With PET-OMAD-S (machine-learned potential), we obtain for BeCd2S4Se2Zn3 in P1 a ΔHf of -0.7 eV per atom.